DFT results

- Cr(C2H3O2)2(H2O)4⁺ (aq), octahedral, quartet, ligand bound by 2 carboxyl O; ligand, in any protonation state: acetate: ωB97M-V/SMD//B3LYP-D4 with no outer waters Wiberg bond order from Cr to the ligand's carboxyl O 0.43, lowest Wiberg bond order from Cr to water 0.31, highest Wiberg bond order from Cr to water 0.38